DFT results

L12 CrNi₃ (No. 221) was studied in MS-PBEl, where its density of electronic states g(E) within roughly 0.2 eV on either side of the Fermi level equals 0.987 states/eV per atom, its mean magnitude of the group velocity on the Fermi surface equals 2.076 10⁵ m/s, its electron spin polarization in an energy window around EF equals 71.30 % and its maximum local spin moment equals 2.588 μB. Within DFT (PBEsol), W2RuNi (I4/mmm) is found to have a density of electronic states g(E) within roughly 0.2 eV on either side of the Fermi level of 0.480 states/eV per atom, a mean magnitude of the group velocity on the Fermi surface of 6.276 10⁵ m/s, a Hill shear modulus of 139.3 GPa, a VRH-averaged elastic modulus E of 363.5 GPa, an elastic stiffness coefficient c11 of 410.4 GPa and an elastic stiffness coefficient c12 of 298.3 GPa. Pd₂In₃ (No. 164) (+1.2% uniaxial strain along [0001]) was studied in BLYP, where its density of electronic states g(E) within roughly 0.2 eV on either side of the Fermi level equals 0.302 states/eV per atom and its stress along the uniaxial loading direction (positive for tension) equals 0.815 GPa. Within HSE06+D3(BJ), hexagonal Sb₂Te (+2% biaxial strain in the (0001) plane) is found to have a density of electronic states g(E) within roughly 0.2 eV on either side of the Fermi level of 0.058 states/eV per atom, a strain energy of 6.510 meV per atom and a ⟨σ∥⟩ (tension positive) of 1.759 GPa. Within DFT (PBEsol), CaAl₃Au₄ (No. 123) is found to have a density of electronic states g(E) within roughly 0.2 eV on either side of the Fermi level of 0.332 states/eV per atom. Within DFT (r2SCAN), orthorhombic tungsten phosphide (+2% biaxial strain in the (010) plane) is found to have a density of electronic states g(E) within roughly 0.2 eV on either side of the Fermi level of 0.424 states/eV per atom, a strain energy of 17.59 meV per atom and a ⟨σ∥⟩ (tension positive) of 9.310 GPa. titanium mononitride (No. 194) (started as wurtzite) was studied in MS-PBEl, where its density of electronic states g(E) within roughly 0.2 eV on either side of the Fermi level equals 0.490 states/eV per atom, its mean magnitude of the group velocity on the Fermi surface equals 4.877 10⁵ m/s, its isotropically averaged Drude plasma energy equals 5.548 eV, its in-plane Drude plasma frequency equals 5.185 eV, its c-axis unscreened plasma energy equals 6.210 eV and its direction-averaged resistivity scaling figure of merit (ρ0λ) equals 8.726 10⁻¹⁶ Ω m². When TiN (Fm-3m) is measured, the plasma energy is 7 eV. MgHfPd₂ (No. 225) (+3% biaxial strain in the (111) plane) was studied in hybrid DFT (HSE06), where its density of electronic states g(E) within roughly 0.2 eV on either side of the Fermi level equals 0.454 states/eV per atom, its mean magnitude of the group velocity on the Fermi surface equals 7.487 10⁵ m/s, its strain energy equals 17.50 meV per atom and its ⟨σ∥⟩ (tension positive) equals 5.471 GPa. Within HSEsol, La₂PdCu (No. 38) is found to have a density of electronic states g(E) within roughly 0.2 eV on either side of the Fermi level of 0.770 states/eV per atom and a mean magnitude of the group velocity on the Fermi surface of 3.792 10⁵ m/s. Ta3Ru4Cu (Pmmm) (+1.5% uniaxial strain along [001]) was studied in DFT (PBEsol), where its density of electronic states g(E) within roughly 0.2 eV on either side of the Fermi level equals 0.358 states/eV per atom, its strain energy equals 2.273 meV per atom and its stress along the uniaxial loading direction (positive for tension) equals 3.398 GPa. Within DFT (r2SCAN), TaIrTiAl (F-43m) (remark: not the ground state) is found to have a density of electronic states g(E) within roughly 0.2 eV on either side of the Fermi level of 0.210 states/eV per atom, a mean magnitude of the group velocity on the Fermi surface of 2.773 10⁵ m/s, an electron spin polarization in an energy window around EF of -21.03 % and a maximum local spin moment of 1.768 μB. VPtGe (No. 11) (+4.5% biaxial strain in the (100) plane, other dimensions held) was studied in rVV10, where its density of electronic states g(E) within roughly 0.2 eV on either side of the Fermi level equals 0.665 states/eV per atom. Within AM05, Ru2AgCu3 (Amm2) (at 1.5 GPa) is found to have a density of electronic states g(E) within roughly 0.2 eV on either side of the Fermi level of 1.220 states/eV per atom. MgSnTe₂ (No. 166) (at 1 GPa) was studied in DFT-LDA, where its density of electronic states g(E) within roughly 0.2 eV on either side of the Fermi level equals 0.043 states/eV per atom. Within DFT (PBEsol), AlB₃P₂As₂ (No. 156) is found to have a density of electronic states g(E) within roughly 0.2 eV on either side of the Fermi level of 0.216 states/eV per atom, a Hill shear modulus of 69.79 GPa, a VRH-averaged elastic modulus E of 174.5 GPa, an elastic stiffness coefficient c11 of 197.1 GPa, an elastic stiffness coefficient c12 of 53.09 GPa and an elastic stiffness coefficient c13 of 67.76 GPa. ScZrRuRh (P4mm) was studied in DFT (PBEsol) (remark: doubtful), where its density of electronic states g(E) within roughly 0.2 eV on either side of the Fermi level equals 0.357 states/eV per atom, its mean magnitude of the group velocity on the Fermi surface equals 3.266 10⁵ m/s and its c-axis unscreened plasma energy equals 2.872 eV. Within DFT (PBEsol), ordered Zr₀.₂₅Ti₀.₇₅Si (No. 8) (-1% uniaxial strain along [100]) is found to have a density of electronic states g(E) within roughly 0.2 eV on either side of the Fermi level of 0.388 states/eV per atom, a strain energy of 0.815 meV per atom and a stress along the uniaxial loading direction (positive for tension) of -1.656 GPa. Ca₂Mg₂Au₄AlGa (No. 21) (-4.5% biaxial strain in the (010) plane, other dimensions held) was studied in DFT (PBEsol) (remark: doubtful), where its density of electronic states g(E) within roughly 0.2 eV on either side of the Fermi level equals 0.405 states/eV per atom. Within DFT (PBEsol), VMn3 (Pm-3m) is found to have a density of electronic states g(E) within roughly 0.2 eV on either side of the Fermi level of 1.474 states/eV per atom and a mean magnitude of the group velocity on the Fermi surface of 3.637 10⁵ m/s. Mg4Pd3In (P4/mmm) was studied in vdW-DF-C09, where its density of electronic states g(E) within roughly 0.2 eV on either side of the Fermi level equals 0.349 states/eV per atom. Within r2SCAN-L, Ni₃Ge (No. 194) (+2.4% uniaxial strain along [1-100]) is found to have a density of electronic states g(E) within roughly 0.2 eV on either side of the Fermi level of 0.691 states/eV per atom, a strain energy of 4.232 meV per atom and a stress along the uniaxial loading direction (positive for tension) of 4.896 GPa. Within optB88-vdW, SnSeTe (P63mc) (on the lattice of TiSeTe) is found to have a density of electronic states g(E) within roughly 0.2 eV on either side of the Fermi level of 0.568 states/eV per atom. LaNi₂P₂ (No. 139) was studied in WC, where its density of electronic states g(E) within roughly 0.2 eV on either side of the Fermi level equals 0.376 states/eV per atom. Within hybrid DFT (HSE06), PtNi₂Si₄ (No. 166) (at 9 GPa) is found to have a density of electronic states g(E) within roughly 0.2 eV on either side of the Fermi level of 0.202 states/eV per atom.